First-principles data

[r2SCAN meta-GGA] copper tin telluride (Cu2SnTe3) (Cc), -3% uniaxial strain along [001]: longest distance from Te to its first shell of neighbours = 2.863 Å, mean transverse strain = 0.930 %
[DFT (PBEsol)] epsilon-Bi2O3, +2% uniaxial strain along [100]: theoretical band gap = 2.26 eV [experimental value: Bi2O3 (phase not stated): band gap 2.8 eV (n-type electrode)]
[vdW-DF2] Mo2O2ICl7 (P1), +1.5% biaxial strain in the (100) plane, other dimensions held: theoretical band gap = 0.58 eV
[r²SCAN+D3(BJ)] 3R-Lu2CCl2, +2% uniaxial strain along [1-100]: energy relative to the unstrained cell = 3.439 meV/atom, uniaxial stress, positive in tension = 3.050 GPa
[r2SCAN meta-GGA] ZrTi3Co2Ni2Ge4 (Pm): volume = 14.1 Å³/atom
[r²SCAN+rVV10] Ti2W2AgCu5 (P4mm): magnetic moment = 0.06 μB/atom
[MACE-MPA-0 (machine-learned potential)] Mn4Rh4Ir3PtSi4 (P-43m): lowest optical phonon at the zone centre (negative if imaginary) = 71.37 cm⁻¹
[DFT (PBEsol)] U2RuC2 (I4/mmm): density = 14.05 g/cm³, mean distance to the nearest neighbour = 2.180 Å, lattice constant a = 3.398 Å, lattice constant c = 12.31 Å, mean distance from the Ru site to its 2 nearest neighbours = 2.126 Å [experimental value: c = 12.57 Å (filled MoSi2 type)]
[HSE06 hybrid DFT] Zr3TaNb8 (R3m), on the lattice of Zr3TaCr8: density of states within about 0.4 eV of the Fermi level = 0.781 states/eV per atom
[r2SCAN meta-GGA] TiFe4Ir (F-43m), +2.4% uniaxial strain along [001], other dimensions held (remark: doubtful): theoretical band gap = 0.00 eV
[DFT (PBEsol)] intermetallic Cs2AuBi (Cmcm): transverse speed of sound in a polycrystal = 0.803 km/s, elastic Debye temperature = 77.09 K
[HSE06 hybrid DFT] manganese mercury telluride (MnHgTe2) (R-3m), spins tetrahedral: magnetic moment = 0.00 μB/atom
[TASK] PtSCl2 (P-1), -1.2% biaxial strain in the (100) plane: theoretical smallest direct gap = 2.386 eV
[HSE06+D3] gamma-GaSe, +0.8% uniaxial strain along [1-100]: lattice constant a = 3.780 Å, lattice constant c = 24.45 Å, density = 4.920 g/cm³, mean distance to the nearest neighbour = 2.454 Å, shortest distance from Se to its first shell of neighbours = 2.459 Å, longest distance from Se to its first shell of neighbours = 2.465 Å [experimental value: unstrained GaSe (hexagonal, P63/mmc): density 5.03 g/cm³; unstrained GaSe (γ (3R), R3m): a = 3.755, c = 23.91 Å]
[rev-vdW-DF2] Mg2Ge5ZnO8 (P4mm): density = 4.420 g/cm³, mean distance to the nearest neighbour = 2.048 Å, lattice constant a = 3.786 Å, lattice constant c = 15.86 Å, mean distance from the Ge site to its 4 nearest neighbours = 2.130 Å
[r2SCAN meta-GGA] intermetallic NbWCr2 (Fm-3m): density of states within about 0.2 eV of the Fermi level = 0.602 states/eV per atom, mean Fermi velocity = 5.265 10⁵ m/s
[OFR2] intermetallic FeTi2Ga2 (P4/mbm), -1.5% biaxial strain in the (001) plane: magnetic moment = 0.19 μB/atom
[MEAM (force field)] intermetallic Co4Cu3 (I4/mmm): volume = 11.5 Å³/atom
[DFT-LDA] AgZrPd2 (P63/mmc): volume = 17.0 Å³/atom
[DFT (PBEsol)] Pb4HgO5 (I4/m) (remark: doubtful): hole mass (harmonic mean over directions) = 0.511 m_e
[WC] molybdenum oxide (MoO3) (Cmcm), -1.6% biaxial strain in the (100) plane (remark: doubtful: the gap is so narrow that the bands may be crossed or inverted): theoretical band gap = 0.05 eV [experimental value: unstrained MoO3 (Pnma): optical gap 3.05 eV]
[r2SCAN meta-GGA] Pb8Si7C (R3m), on the lattice of Sn8Si7C: mean distance to the nearest neighbour = 2.468 Å, mean distance from the Pb site to its first shell of neighbours = 2.626 Å
[DFT (PBEsol)] intermetallic MnPtNiGa (F-43m), at 4 GPa: lattice constant a = 5.911 Å, density = 12.17 g/cm³, mean distance to the nearest neighbour = 2.560 Å
[r²SCAN+SOC] intermetallic Sr2Cu2Al (R-3m), -2.4% biaxial strain in the (0001) plane: volume = 27.9 Å³/atom